DFT results

Si (Fd-3m), Mo substituting for Si at the 90° Shockley partial, Burgers vector 1/6⟨112⟩, line along ⟨110⟩, glide plane (111), core structure: glide set, with the double-period reconstruction, one defect per 15.4 Å of line
functional: HSE06 on r2SCAN geometries
remark: the same calculation in r2SCAN missed its lab check
binding energy to the dislocation (positive if they attract, Fermi level 0.09 eV above the valence band): 0.68 eV
binding energy to the dislocation (positive if they attract, Fermi level 0.97 eV above the valence band): 1.21 eV

SiC (F-43m), In on Si's site at the Si core of the Lomer edge dislocation, Burgers vector 1/2⟨110⟩, line along ⟨110⟩, glide plane (001), core structure: 5/7 ring, one defect per 12.3 Å of line
functional: HSE06 on r2SCAN geometries
remark: the same calculation in r2SCAN missed its lab check in Si; the crystal between the cell's cores is strongly sheared
binding energy to the dislocation (positive if they attract, Fermi level 0.34 eV above the valence band): 2.03 eV
binding energy to the dislocation (positive if they attract, Fermi level 2.18 eV above the valence band): 1.74 eV